La₂Hf₂O₇ with an amorphous structure, reaction La-O + HCl → La-Cl + H-O of one molecule with one La-O bond, at one 2.41 Å bond picked for a low transition state and for a low product, with the attacked La bonded to 6 O, and the leaving O to 1 Hf and 2 La at angles of 86° and 117° to the bond, in the product by r2SCAN+rVV10 (remark: a learned potential made the glass; other bonds change too; the molecule falls apart with no barrier; the attacked bond doesn't fully break) → La···O separation of the attacked centre and the leaving atom 2.89 Å, interatomic distance from the attacked La center to the Cl of the reacting molecule 3.22 Å, d(Cl_molecule–H_transferred) 3.54 Å, interatomic distance between the departing O and the migrating H 0.99 Å
La₂O₃ with an amorphous structure, reaction La-O + H2 → La-H + H-O of one molecule with one La-O bond, at one 2.39 Å bond picked for a low transition state and for a low product, with the attacked La bonded to 6 O, and the leaving O to 3 La at angles of 105° and 106° to the bond, in the product by r2SCAN+rVV10 (remark: a learned potential made the glass; other bonds change too; the attacked bond doesn't fully break) → La···O separation of the attacked centre and the leaving atom 2.63 Å, separation between the La under attack and the incoming molecule's attacking H 2.62 Å, attacking hydrogen–transferred hydrogen separation 2.63 Å, interatomic distance between the departing O and the migrating H 0.99 Å